First-principles data

With r2SCAN+rVV10, we obtain for monoclinic Sn5Te4 (space group C2) a magnetic moment of 0.0 μB per atom.

Calculations on orthorhombic vanadyl arsenate (space group Pnma) with r2SCAN meta-GGA yield a magnetic moment of 0.0 μB per atom.

With r2SCAN+U, we obtain for monoclinic Mg9CuO10 (space group C2/m) a magnetic moment of 0.0 μB per atom.

Calculations on monoclinic Mo2ZrN4 (space group C2/c) with r2SCAN meta-GGA yield a magnetic moment of 0.0 μB per atom.

With r2SCAN+U, we obtain for HgNi4O5 (space group R-3m) a magnetic moment of 0.0 μB per atom.

Calculations on triclinic WSbO5 (space group P-1) with r2SCAN+rVV10 yield a magnetic moment of 0.0 μB per atom.

With DFT (PBEsol), we obtain for rhombohedral GaCr (space group R-3m) a magnetic moment of 0.1 μB per atom.

With r2SCAN meta-GGA, we obtain for monoclinic AlIn2O4 (space group P2/m) a magnetic moment of 0.0 μB per atom.